Within r2SCAN, scandium oxychloride (ScOCl) (space group Pmmn, orthorhombic) is found to have a magnetic moment of 0.00 Bohr magnetons per atom.
HgMn3Te4 (space group I-42m, tetragonal) was studied in r2SCAN+rVV10, where its magnetic moment equals 0.00 Bohr magnetons per atom.
Within r2SCAN, V11FeB8 (space group P2/m) is found to have a magnetic moment of 0.09 Bohr magnetons per atom.
tricopper silicide (Cu3Si) (space group I4/mmm, tetragonal) was studied in r2SCAN, where its magnetic moment equals 0.00 Bohr magnetons per atom.
Within r2SCANh, BaNbO2N (space group Pmc21) is found to have a magnetic moment of 0.00 Bohr magnetons per atom.
Ba2FeO6Zr (space group R-3m, rhombohedral) was studied in r2SCAN+U, where its magnetic moment equals 0.40 Bohr magnetons per atom.
VO (space group Pmmn) was studied in r2SCAN+U+rVV10, where its magnetic moment equals 0.00 Bohr magnetons per atom.
Within HSEsol, defect chalcopyrite zinc gallium selenide is found to have a magnetic moment of 0.00 Bohr magnetons per atom.
Within r2SCAN, AgAsCsRh (space group P4/nmm, tetragonal) is found to have a magnetic moment of 0.00 Bohr magnetons per atom.
zirconium trichloride (ZrCl3) (space group Pmmn, orthorhombic) was studied in r2SCAN+D4, where its magnetic moment equals 0.00 Bohr magnetons per atom.
AlEuH6Li (space group F-43m, cubic) was studied in r2SCAN, where its magnetic moment equals 0.78 Bohr magnetons per atom.
Within r2SCAN+U, O3PV (space group P-31c, trigonal) is found to have a magnetic moment of 0.60 Bohr magnetons per atom.
Within r2SCAN, Co6P3ScSi (space group P-6m2, hexagonal) is found to have a magnetic moment of 0.00 Bohr magnetons per atom.
HfBBi (space group P-3m1) was studied in r2SCAN+D4, where its magnetic moment equals 0.00 Bohr magnetons per atom.
CNTl (space group R3m, rhombohedral) was studied in r2SCAN+rVV10, where its magnetic moment equals 0.00 Bohr magnetons per atom.
CrFeO8V2 (space group Pmma, orthorhombic) was studied in r2SCAN+U, where its magnetic moment equals 0.00 Bohr magnetons per atom.
Within PBE, GaGe2Ti5Y2 (space group I4/mmm, tetragonal) is found to have a magnetic moment of 0.09 Bohr magnetons per atom.
N5S5Cl (space group C2/c) was studied in r2SCAN+D4, where its magnetic moment equals 0.00 Bohr magnetons per atom.
RbTlS (space group I-4m2) was studied in PBE, where its magnetic moment equals 0.00 Bohr magnetons per atom.
Cu2MnF6 (space group P21/c) was studied in r2SCAN+U (remark: the magnetic order is undecided), where its magnetic moment equals 0.33 Bohr magnetons per atom.
lithia (Li2O) (space group Pnma, orthorhombic) was studied in r2SCAN, where its magnetic moment equals 0.00 Bohr magnetons per atom.
Within r2SCAN, Cu2LiO4V (space group Pc, monoclinic) is found to have a magnetic moment of 0.00 Bohr magnetons per atom.
Na7Fe2O6 (space group P21/m) was studied in r2SCAN, where its magnetic moment equals 0.07 Bohr magnetons per atom.
Within r2SCAN+rVV10, Gd3BrCl5 (space group P-3m1) is found to have a magnetic moment of 2.67 Bohr magnetons per atom.
Within r2SCAN, NiO3Rb3 (space group Amm2, orthorhombic) is found to have a magnetic moment of 0.00 Bohr magnetons per atom.
digallium tritelluride (Ga2Te3) (space group Imm2, orthorhombic) was studied in r2SCAN+rVV10, where its magnetic moment equals 0.00 Bohr magnetons per atom.
CoF3O2Rb4 (space group P4/nmm, tetragonal) was studied in r2SCAN, where its magnetic moment equals 0.00 Bohr magnetons per atom.
Cl9Li7O2V2 (space group C2/m, monoclinic) was studied in r2SCAN+U+rVV10 (remark: the magnetic order is undecided), where its magnetic moment equals 0.20 Bohr magnetons per atom.
CuF5Ni (space group C2, monoclinic) was studied in r2SCAN+U, where its magnetic moment equals 0.57 Bohr magnetons per atom.
FeSbO4 (space group Cm) was studied in PBE+U, where its magnetic moment equals 0.28 Bohr magnetons per atom.
Gd2O6PbTi (space group Cmc21, orthorhombic) was studied in r2SCAN, where its magnetic moment equals 0.00 Bohr magnetons per atom.
Fe4Ge2Ta (space group R3m, rhombohedral) was studied in PBE, where its magnetic moment equals 0.43 Bohr magnetons per atom.